Simulation summary

formula & case & method & remark & ΔE_tot w.r.t. the polar polymorph [meV per 5-atom cell] \\
\hline
α-In2Se3-like monolayer In2S3 & in a form with sixfold metals and the middle anion centred (AbCaB), on the polar form's lattice & DFT-PBEsol & not checked against measurements & 15.71 \\
an α-In2Se3-type monolayer of Ga2S3 & in a form with sixfold metals and the middle anion centred (AbCaB), on the polar form's lattice & DFT (LDA) & not checked against measurements & 324.22 \\
an α-In2Se3-type monolayer of In2Se3 & at -2% biaxial strain, in a form that is polar, but stacked as AbBaC, on the polar form's lattice & DFT-PBEsol & not checked against measurements & 12.90 \\
α-In2Se3-like monolayer Ga2Se3 & at +2% biaxial strain, in a form with sixfold metals and the middle anion centred (AbCaB), on the polar form's lattice & DFT (LDA) & not checked against measurements & 426.24 \\